Within r²SCAN, HfO2 in the polar orthorhombic Pca2_1 structure doped with Sn at 3.12% of cation sites and containing uncompensated O vacancies at 3.12% of O sites (cell and ions relaxed to zero stress, single Hf31SnO62 SQS cell, single-domain state, 1 along the long axis, 3 along P measured from the fluorite phase) (remark: not checked against measurements) is found to have an elastic constant C11 of 361 GPa, an elastic constant C22 of 386 GPa, an elastic constant C33 of 392 GPa, an elastic constant C23 of 124 GPa, an elastic constant C13 of 104 GPa and an elastic constant C12 of 133 GPa.
a free-standing (100) film of 3 cation layers cut from body-centred tetragonal (P42/mnm) ZnO (indexed on a 5.5 × 5.5 × 3.3 Å cell, bare) was studied in r2SCAN+rVV10 (remark: this method missed its lab check), where its Δd_1,2/d_bulk (cation layers counted from the surface, average of both surfaces) equals -5.9 %.
Within scalar-relativistic ωB97M-V, an isolated Ne⁰–Os⁰ atom pair (lowest state found, referenced to the free atoms) (remark: not checked against measurements; lacks spin-orbit coupling, which matters here) is found to have an interaction potential at an internuclear distance of 1.5 Å of 9.191 eV, an interaction potential at an internuclear distance of 1.6 Å of 6.203 eV, an interaction potential at an internuclear distance of 1.8 Å of 3.032 eV, an interaction potential at an internuclear distance of 2 Å of 1.536 eV, an interaction potential at an internuclear distance of 2.2 Å of 0.837 eV and an interaction potential at an internuclear distance of 2.4 Å of 0.456 eV.
Within rev-vdW-DF2//r2SCAN+rVV10, the reaction Hf(HCOO)2* + 2 F* → Hf vacancy + HfF2(HCOO)2(g) at a top Hf atom (originally bonded to 6 F) on HfF4 surface with (100) orientation (surface unit cell of 1.52 nm²) (remark: not checked against measurements) is found to have a desorption energy of the volatile etch product of 3.59 eV.
Within ωB97X-D3(BJ), gaseous TaCl4(SMe) (name: tetrachloro(methanethiolato)tantalum) is found to have an energy of zero-point vibrations of 1.236 eV.
Within B2GP-PLYP-D3(BJ)//ωB97X-D3(BJ), dissociative electron ionisation of an isolated GeBr2I2 molecule giving neutral GeBrI2, Br⁺ and 2 outgoing electrons (remark: not checked against measurements) is found to have a 0 K thermochemical threshold energy of 14.64 eV.
A Na substitutional on Y (Na_Y) in trigonal yttrium oxide fluoride was studied in r2SCAN with HSE06 band edges (remark: a charge may not be stable; such peaks were too low in GaN), where its PL band maximum ħω_max for radiative capture of a CBM electron in charge state -1 equals 3.76 eV.
Within r2SCAN + SOC, GaRhLi2 [No. 216] (after r2SCAN structural relaxation) is found to have a ballistic-limit conductance per cross-sectional area, current crossing the (001) plane of 0.806 ×10¹⁵ S/m², a ballistic-limit conductance per cross-sectional area, current crossing the (110) plane of 0.762 ×10¹⁵ S/m² and a ballistic-limit conductance per cross-sectional area, current crossing the (111) plane of 0.764 ×10¹⁵ S/m².
N-decorated O vacancy near the interface of amorphous SiO2 on amorphous InGaZnO4 (1.3 angstroms inside the InGaZnO4 (amorphous) from interface 1) was studied in r²SCAN (remark: one site in one model; a lower structure may be missing; not checked against measurements), where its passivation energy with respect to molecular N2 for EF at midgap of amorphous InGaZnO4 (exothermic < 0) equals 3.02 eV and its passivation energy relative to NH3 less 3/2 H2, EF at midgap of amorphous InGaZnO4 (negative if exothermic) equals 4.01 eV.
An O atom (bonded to 2 In, 1 Ga and 1 Zn at 1.92 to 2.28 Å) in non-crystalline In–Ga–Zn oxide with [In]:[Ga]:[Zn] = 5:1:3 (pristine structure from quench run 1) was studied in r2SCAN with semicore states (remark: such values missed their lab check; a learned potential made the glass), where its C_Q(¹⁷O) equals -1.82 MHz.
RhBi3 [Pnma] (r2SCAN structure, axes b < a < c) was studied in HSE06 (remark: without dispersion, so weakly bound layers or chains may lie too far apart), where its Fermi velocity averaged over the Fermi surface equals 5.79 ×10⁵ m/s.
the reaction Ru(EtCp)(dmpd)* + H* → Ru(EtCp)* + Hdmpd* on Ru(10-11) (Hdmpd: 2,4-dimethyl-1,3-pentadiene, dmpd: 2,4-dimethylpentadienyl) was studied in RPBE//rev-vdW-DF2 (remark: this method puts whole depositions too far uphill), where its reaction energy E_rxn, non-interacting separate adsorbates equals -2.71 eV.
Cu adatom (single) on Cu(100), top layer Cu_3Pb in composition was studied in GGA-PBEsol (remark: the same calculation in r2SCAN+rVV10 missed its lab check on metal adatoms; the adatom is metastable, as it's lower once it enters or rearranges the surface; the added element's arrangement is assumed), where its Eb of the adatom relative to the free atom (negative = bound) equals -3.005 eV.
Si(ads) on Mo5Si3(110) with Si termination (1.01 nm² surface supercell) was studied in rev-vdW-DF2 (remark: not checked against measurements), where its adsorbate formation energy averaged over the layer, 1.0 nm⁻², with chemical potentials set by SiH4(g) and H2(g) equals -0.01 eV, its adsorbate formation energy averaged over the layer, 4.0 nm⁻², with chemical potentials set by SiH4(g) and H2(g) equals -0.35 eV, its adsorbate formation energy averaged over the layer, 6.0 nm⁻², with chemical potentials set by SiH4(g) and H2(g) equals -0.36 eV, its adsorbate formation energy averaged over the layer, 8.0 nm⁻², with chemical potentials set by SiH4(g) and H2(g) equals -0.30 eV, its adsorbate formation energy averaged over the layer, 11.9 nm⁻², with chemical potentials set by SiH4(g) and H2(g) equals -0.24 eV and its adsorbate formation energy averaged over the layer, 13.9 nm⁻², with chemical potentials set by SiH4(g) and H2(g) equals -0.20 eV.
the reaction cyclo[CH(SiCl2)CHCHCHCH]* → (Cp)* + SiCl2* on Si-terminated PtSi(011) (axes b < a < c) was studied in harmonic transition-state theory on rev-vdW-DF2 (remark: this method missed its lab check on barriers), where its log10 of the forward rate coefficient in s⁻¹ at 200 °C equals -1.2, its log10 of the forward rate coefficient in s⁻¹ at 300 °C equals 1.4, its log10 of the forward rate coefficient in s⁻¹ at 400 °C equals 3.3 and its log10 of the backward rate constant in site⁻¹ s⁻¹ at 300 °C and unit coverages equals 5.9.
an isolated Xe⁰–Os⁰ atom pair (lowest state found, V(r)/(Z_1Z_2e²/4πε_0r)) was studied in scalar-relativistic r2SCAN (remark: not checked against measurements; lacks spin-orbit coupling, which matters here), where its screening function at an interatomic distance of 3.25 Å equals -2.99e-06.
Mg-substituted m-phase Hf0.5Zr0.5O2 (P21/c) with a Mg cation fraction of 3.12% and a compensating O-vacancy fraction of 1.56% (in-plane cell vectors of the polar phase's (111) plane scaled by -1% biaxial strain, own orientation of lowest energy, one special quasi-random Zr16Hf15MgO63 cell) was studied in LDA (remark: not checked against measurements; the monoclinic phase is strongly distorted), where its energy difference from the polar Pca2_1 film, E − E_film(Pca2_1) equals 40.2 meV per formula unit.
Within B3LYP-D4/C-PCM with no outer waters, [VO2(C4H4O6)(H2O)]⁻ in aqueous solution (distorted trigonal bipyramidal, singlet, ligand bound by 1 alcohol O and 1 carboxyl O, protonated at alcohol O and carboxyl O; ligand, in any protonation state: L-tartrate) is found to have a maximum harmonic vibrational wavenumber of 3809 cm-1.
rearranged OH-terminated amorphous Al2O3 with 1.8 OH/nm² replaced by Cl (surface unit cell of 1.11 nm²) was studied in r2SCAN+rVV10 (remark: a rebuilt layer, which a real surface needn't reach; one patch of a glass that a learned potential made), where its mean net atomic charge (Bader) of added Cl with 1 Al neighbors equals -0.83 e and its average Cl-Al distance for added Cl with 1 bonded Al neighbors equals 2.160 Å.
Within PBEsol on HSE06 geometries, a Ge self-interstitial (Ge_i) in α-germanium (at the measured lattice, charge +1, spin 1/2, about Cs symmetry, nucleus: Ge with 4 Ge at 2.44 to 2.46 Å, 3.39 Å from the atom with the most spin, mean of 2 alike) (remark: this charge is never the stable one) is found to have a spin-up minus spin-down electron count in the atom's Voronoi cell of 0.017 electrons.
Within harmonic transition-state theory on RPBE//rev-vdW-DF2, the reaction Ti(N(CH3)2)2(Cp)* → Ti(N(CH3)2)(Cp)* + N(CH3)2* on Si-terminated C54-TiSi2(111) is found to have a log10 of the forward rate coefficient in s⁻¹ at 200 °C of 12.5, a log10 of the forward rate coefficient in s⁻¹ at 300 °C of 12.7, a log10 of the forward rate coefficient in s⁻¹ at 400 °C of 12.8 and a log10 of the backward rate constant in site⁻¹ s⁻¹ at 300 °C and unit coverages of 5.7.
The reaction [C5H15N2Si]* + Ru(tmm)(CO)3 → [C5H15N2Si]Ru(tmm)(CO)2* + CO (Ru(tmm)(CO)3 = tricarbonyl(trimethylenemethane)ruthenium) at a full inhibitor layer of tris(dimethylamino)(methyl)silane (bound by SiMe(NMe2)3 + H* → SiC5H15N2* + C2H7N; 1.4 per nm²), less one molecule per cell, on amorphous SiO2 with 4.1 OH per nm² (1.45 nm² cell, gas at 10 Pa) was studied in transition-state theory on optB88-vdW//r2SCAN+rVV10 (remark: not checked against measurements; an unconfirmed saddle; one patch of a glass that a learned potential made; the slab has a lower form; with estimated vibrations), where its log10 of the net turnover frequency in s⁻¹ at 150 °C, neglecting competing reactions equals -19.5, its log10 of the net turnover frequency in s⁻¹ at 250 °C, neglecting competing reactions equals -16.1 and its log10 of the net turnover frequency in s⁻¹ at 350 °C, neglecting competing reactions equals -13.7.
the second transition state in the aqueous cleavage of the Hf-O bond of Hf(OH)3-OTi(OH)3 (a cluster model of doped or mixed HfO2) by HCl (3 further explicit waters, etchant at 1 mol/L, its parts already together, a path on which the metal first binds the new group; at this point: H transfer) was studied in ωB97M-V/SMD//B3LYP-D4, where its Wiberg index of the scissile Hf–O bond to the leaving group equals 0.45, its IAO-derived charge of the hafnium center equals 1.62 e and its IAO-derived partial atomic charge on the O being displaced equals -0.78 e.
the reaction SiCl2* → SiCl* + Cl* on Si-terminated ZrSi2(021) (axes c < a < b) was studied in rev-vdW-DF2 (remark: this method missed its lab check; the saddle is mainly another motion than the bond's breaking), where its activation barrier relative to the adsorbed reactant equals 0.21 eV and its apparent activation energy relative to the gas-phase reactant equals -2.11 eV.
Within r2SCAN+rVV10, a substrate-free ZrO2 film with a thickness of 8 cation layers, cut parallel to the (101) plane of the polar Pca21 crystal (polar c axis, 37 Å² surface cell with 1 H2O adsorbed per face and 1 H⁺ moved from the P+ face to the P− face) (remark: not checked against measurements) is found to have an average bond length d_avg of O coordinated to 2 metal atoms at the surface with positive polarization charge of 2.03 Å, an average Bader charge of 2-fold coordinated O on the positive polar surface of -1.28 e, an average bond length d_avg of O coordinated to 3 metal atoms at the surface with positive polarization charge of 2.18 Å, an average Bader charge of 3-fold coordinated O on the positive polar surface of -1.33 e, a d_avg(OH–cation) for 2-fold coordination at the positive polar surface of 2.23 Å and a ⟨q_Bader⟩ for OH coordinated by 2 cations on the positive polar face of -0.71 e.
aqueous [Ce(C2H4NO2)(OH)(H2O)5]⁺ (distorted dodecahedral, doublet, ligand bound by 1 amine N and 1 carboxyl O; ligand, in any protonation state: glycinate) was studied in ωB97M-V/SMD//B3LYP-D4 with no outer waters, where its Ce IAO atomic charge equals 1.38 e, its intrinsic atomic orbital charge on the glycinate ligand equals -0.56 e, its mean net charge per inner-sphere water molecule in the intrinsic atomic orbital basis equals 0.14 e, its IAO charge on the hydroxide ligand equals -0.53 e, its net atomic charge of the most positive H from IAO population analysis equals 0.428 e and its spin population ρs(Ce) equals 1.01.
Within PBE0-D3(BJ), gaseous Ti(vinyl)4 is found to have a permanent dipole moment of 0.22 D, an E_HOMO of -7.42 eV, a calculated E_gap (HOMO-LUMO) of 5.58 eV, a zero-point energy (ZPE) of 428.5 kJ/mol, an absolute entropy at 298 K (standard state) of 501 J/(mol K) and a harmonic ν̃ of the most intense IR band of 596 cm-1.
Within GGA-PBEsol, Pca2₁ Hf0.5Zr0.5O2 with 18.8% Y on cation sites, compensated by vacancies on 4.69% of O sites (cell and ions relaxed to zero stress, single Hf13Zr13Y6O61 SQS cell, single-domain state, 1 along the long axis, 3 along P measured from the fluorite phase) (remark: not checked against measurements; the polar phase is strongly distorted; a more distorted form of the stress-free polar phase is lower) is found to have an elastic constant C11 of 330 GPa, an elastic constant C22 of 367 GPa, an elastic constant C33 of 355 GPa, an elastic constant C23 of 124 GPa, an elastic constant C13 of 105 GPa and an elastic constant C12 of 133 GPa.
The reaction Mo(PhEt)2 → C16H19Mo* + H* (by C-H scission, with the H going to the surface's N; Mo(PhEt)2 = bis(ethylbenzene)molybdenum) on bare TiN(100) (1.16 nm² cell) was studied in optB88-vdW//r2SCAN+rVV10 (remark: r2SCAN+rVV10 missed its lab check on barriers; a structure isn't fully relaxed; crowded by its periodic images), where its transition-state energy relative to the separated reactants equals -0.07 eV.
the elementary step SiH2* → SiH* + H* on the Ni-terminated (100) surface of δ-Ni2Si (axes b < a < c) was studied in harmonic transition-state theory on RPBE//rev-vdW-DF2 (remark: the surface itself rearranges), where its log10 of the forward rate coefficient in s⁻¹ at 200 °C equals 10.7, its log10 of the forward rate coefficient in s⁻¹ at 300 °C equals 11.1, its log10 of the forward rate coefficient in s⁻¹ at 400 °C equals 11.5 and its log10 of the backward rate constant in site⁻¹ s⁻¹ at 300 °C and unit coverages equals 10.3.
An In atom (bonded to 5 O; 3.69 Å from the defect) at interstitial H (charge +1; as a hydroxyl; nearest metals Ga at 2.4 Å, Ga at 2.4 Å, In at 2.9 Å, In at 3.1 Å and Ga at 3.1 Å) in non-crystalline In–Ga–Zn oxide with [In]:[Ga]:[Zn] = 2:2:1 was studied in LAK on r2SCAN geometries (remark: such values missed their lab check, which had only other elements; a learned potential made the glass), where its ¹¹⁵In quadrupolar coupling constant C_Q equals 196 MHz.
Within rev-vdW-DF2, the band of the rock of NH2 bonded to Si (one mode per cell) at the reacting site after the step NH3(g) → NH2* + H* (at two bonded surface atoms (bare Si and bare Si)) on Si(110) slab with H atoms on the remaining surface sites (1.3 nm² supercell) (remark: not checked against measurements; the product may have lower forms) is found to have an IR intensity per cell with the field normal to the surface of 0.0 km/mol.